a-Al<sub>2</sub>O<sub>3</sub> with an OH site density of 7.2 sites/nm², HfCl4 adsorbed on a full inhibitor layer of aniline (bound by aniline + OH* → C6H6N* + H2O; 4.5 per nm²), less one molecule per cell,, supercell area 1.11 nm², p<sub>gas</sub> = 10 Pa | transition-state theory on ωB97M-V//r²SCAN+rVV10 (remark: not checked against measurements; one patch of a glass that a learned potential made; the slab has a lower form; with estimated vibrations) | log10(equilibrium coverage) of the molecularly adsorbed species at 250 °C, as a fraction of sites and with reactions neglected: 0.0
amorphous SiO<sub>2</sub> with a methylated surface, used as a model of SiOCH, having 2.8 Si-CH<sub>3</sub> and 1.4 OH per square nanometer, RuO4 adsorbed, supercell area 1.45 nm², p<sub>gas</sub> = 10 Pa | transition-state theory on HSE06-D3(BJ)//r²SCAN+rVV10 (remark: not checked against measurements; a lower, reacted state exists; one patch of a glass that a learned potential made; the slab may have a lower form) | log10(equilibrium coverage) of the molecularly adsorbed species at 250 °C, as a fraction of sites and with reactions neglected: -5.5
clean W(110), MoCl5 adsorbed on a full inhibitor layer of hexanethiol (bound by HexSH → C6H13S* + ½ H2; 6.1 per nm²), less one molecule per cell,, supercell area 1.48 nm², p<sub>gas</sub> = 10 Pa | transition-state theory on optB88-vdW//r²SCAN+rVV10 (remark: not checked against measurements; each molecule is taken to wait as the bound ion; it binds more strongly between the inhibitors; the adsorbed precursor is ionized, so this holds only at about one per cell; the reference layer relaxed to a lower form; with estimated vibrations) | log10(equilibrium coverage) of the molecularly adsorbed species at 400 °C, as a fraction of sites and with reactions neglected: -0.5
β-Si3N4(0001) with 6.0 OH and 6.0 NH per nm², carrying the product of Mo(CO)6 → Mo(CO)5* + CO, H2 adsorbed, supercell area 1.50 nm², p<sub>gas</sub> = 10 Pa | transition-state theory on ωB97M-V//r²SCAN+rVV10 (remark: not checked against measurements; the slab has a lower form) | log10(equilibrium coverage) of the molecularly adsorbed species at 250 °C, as a fraction of sites and with reactions neglected: -7.8
clean Mo(110), MoO2Cl2 adsorbed on a full inhibitor layer of (diethylamino)trimethylsilane (bound by SiMe3(NEt2) → C4H10N* + SiC3H9*; 1.3 per nm²), supercell area 1.54 nm², p<sub>gas</sub> = 10 Pa | transition-state theory on r²SCAN+rVV10 (remark: not checked against measurements; with estimated vibrations) | log10(equilibrium coverage) of the molecularly adsorbed species at 400 °C, as a fraction of sites and with reactions neglected: -4.2
clean Cu(111), RuO4 adsorbed, supercell area 0.88 nm², p<sub>gas</sub> = 10 Pa | transition-state theory on optB88-vdW//r²SCAN+rVV10 (remark: not checked against measurements) | log10(equilibrium coverage) of the molecularly adsorbed species at 250 °C, as a fraction of sites and with reactions neglected: 0.0
TiN(111) with a full monolayer of O at the next-layer N lattice sites and 1/3 ML H bonded to O, acetylacetone (enol) adsorbed, supercell area 0.93 nm², p<sub>gas</sub> = 10 Pa | transition-state theory on r²SCAN+rVV10 (remark: not checked against measurements) | log10(equilibrium coverage) of the molecularly adsorbed species at 250 °C, as a fraction of sites and with reactions neglected: -4.4
clean Pt(111), trimethoxy(propyl)silane adsorbed, supercell area 1.07 nm², p<sub>gas</sub> = 10 Pa | transition-state theory on rev-vdW-DF2//r²SCAN+rVV10 (remark: this method missed its lab check on desorption; its electronic state is in doubt) | log10(equilibrium coverage) of the molecularly adsorbed species at 250 °C, as a fraction of sites and with reactions neglected: -5.7